At the PET-MAD-S 1.6 (machine-learned potential) level, K2NaAs (space group P63/mmc, No. 194) shows an E_form of -0.5 eV/atom.
According to PBEsol, IrNi (space group P4/mmm, No. 123) has a mass per unit volume of 16.95 g/cm^3, a mean NN distance of 2.568 Å, a length of lattice vector a of 2.642 Å, a c-axis lattice parameter of 3.524 Å and a mean distance d_avg of the 12 nearest atoms from the Ir site of 2.592 Å.
According to HSE06, a 2D form of Mo3Se5S (remark: doubtful) has an E_vac − E_VBM of 5.9 eV.
At the MACE-MPA-0 (machine-learned potential) level, RuMoN2 (space group P-3m1, No. 164) shows a compression modulus of 300 GPa.